First-principles data

We ran HSE06 on monoclinic Ca2HfTiO6 [P2_1/m] and found that its computed min. direct gap is 4.53 eV.
We ran HSE06 on trigonal La7Ni4Sb3Te6 [P31m] and found that its computed min. direct gap is 1.34 eV and its computed energy gap including spin-orbit interaction is 0.66 eV.
We ran HSE06 on LiGeSi2As3 [P63/m] and found that its computed min. direct gap is 1.99 eV.
When Na2NbSbO6 [R-3] is calculated with HSE06, the computed min. direct gap is 4.52 eV and the computed energy gap including spin-orbit interaction is 4.36 eV.
When monoclinic Na4AlSe3 [C2/m] is calculated with HSE06, the computed min. direct gap is 2.86 eV and the computed energy gap including spin-orbit interaction is 2.84 eV.
We ran r²SCAN on tetragonal Ca12H4Si3O16 [P-4] and found that its computed min. direct gap is 4.66 eV.
When tetragonal LiAlC [P4/nmm] is calculated with r²SCAN, the computed min. direct gap is 3.28 eV.
When monoclinic Ac2Si2S7 [Pc] is calculated with HSE06, the computed min. direct gap is 3.67 eV and the computed energy gap including spin-orbit interaction is 3.62 eV.